[AM05] RhPSe (001) surface (P2₁3), film 11.6 angstroms in thickness: ionization energy = 4.85 eV
[r²SCAN] In₂Co₃O₈ (110) surface (C2/m), film 4.9 angstroms in thickness: ionization energy = 5.56 eV